Simulation summary

LC-ωPBE-D3(BJ)/SMD//B3LYP-D4 gives the aqueous cleavage of the Si-O bond of Si(OH)2-O in the ring Si(OH)2O(SiH2O)4 (a cluster model of SiO2) by H3PO4 (associative attack at 1 molar etchant, with 3 more water molecules included explicitly) (remark: this method missed its lab check) a ΔG(INT1, adduct) at 25 °C relative to separated reactants of 39.5 kJ mol⁻¹. LC-ωPBE-D3(BJ)/SMD//B3LYP-D4 gives the aqueous cleavage of the B-O bond of BF2-OSi(OH)3 (a cluster model of borosilicate glass) by water (helped by H3PO4) (3 further explicit waters, etchant at 1 mol/L, associative path) (remark: this method missed its lab check) a ΔG(INT1, adduct) at 25 °C relative to separated reactants of -32.4 kJ mol⁻¹. PBE0-D3(BJ)/SMD//B3LYP-D4 gives the aqueous-phase reaction SiF3-Si(SiH3)2GeH3 + OH⁻ (Si–Si cleavage, SiGe cluster model) (associative attack at 1 molar etchant, with 3 more water molecules included explicitly) (remark: this method missed its lab check) a ΔG(INT1, adduct) at 25 °C relative to separated reactants of -63.4 kJ mol⁻¹, a ΔG_TS2 relative to the free reactants (Si-O bond forming, T = 25 °C) of -20.8 kJ mol⁻¹, a relative Gibbs energy of the adduct INT2 (25 °C, separated reactants as zero) of -28.8 kJ mol⁻¹, a free energy of the third TS referenced to infinitely separated reactants (Si–Si breaks) at 25 °C of -8.4 kJ mol⁻¹, a relative Gibbs energy of IM3 at 25 °C (bond broken, new group bound to the center, separated reactants = 0) of -41.8 kJ mol⁻¹ and a free energy of the H-transfer transition state TS4 relative to the isolated reactants at 25 °C of -34.2 kJ mol⁻¹. ωB97M-V/C-PCM//B3LYP-D4 gives the aqueous SiF3-OSi(OSiH3)3 + H3PO4 reaction (Si–O cleavage, SiO2 cluster model) (associative attack at 1 molar etchant, with 3 more water molecules included explicitly) (remark: this method missed its lab check) a ΔG(INT1, adduct) at 25 °C relative to separated reactants of 6.0 kJ mol⁻¹. r²SCAN-D4/SMD//B3LYP-D4 predicts that the aqueous B(OH)2-OB(OH)2 + H3PO4 reaction (B–O cleavage, B2O3 cluster model) (associative attack at 1 molar etchant, with 3 more water molecules included explicitly) (remark: this method missed its lab check) has a ΔG(INT1, adduct) at 25 °C relative to separated reactants of 25.1 kJ mol⁻¹. ωB97M-V/SMD//B3LYP-D4 predicts that the aqueous Ge(OH)3-Cl + H3PO4 reaction (Ge-Cl cleavage) (associative attack at 1 molar etchant, with 3 more water molecules included explicitly) (remark: this method missed its lab check) has a ΔG(INT1, adduct) at 25 °C relative to separated reactants of 2.8 kJ mol⁻¹.